Calculated properties

Formula, Space group, Functional, Remark, Enthalpy of formation [eV atom⁻¹]
zirconium platinum sulfide ZrPtS4, P2/m, LDA, doubtful: it includes the strain energy of another functional's geometry, -1.01
lutetium chromium oxide LuCrO3, R-3c, PBE, -, -2.77
Ge3Si7, Imm2, r2SCAN, -, 0.01
cobalt platinum palladium silicide Co2PtPd2Si5, P4mm, PBEsol, -, -0.39